MgMnMoO4 [Imm2] by r²SCAN => theoretical density 5.07 g/cc, atomization energy per atom 5.43 eV/atom
UTa5Ga4 [P4/m] by r²SCAN => theoretical density 13.54 g/cc, decomposition energy ΔE_d (compound minus competing phases) 185 meV per atom, atomization energy per atom 5.82 eV/atom, total DOS at the Fermi energy 0.58 per eV per atom
BaMg2Sn2 [P4/nmm] by GGA-PBE => theoretical density 4.74 g/cc, decomposition energy ΔE_d (compound minus competing phases) -25 meV per atom, atomization energy per atom 2.74 eV/atom, total DOS at the Fermi energy 0.23 per eV per atom
Ca3(SO4)2(TeO3) [No. 1] by r²SCAN => theoretical density 3.35 g/cc, atomization energy per atom 4.91 eV/atom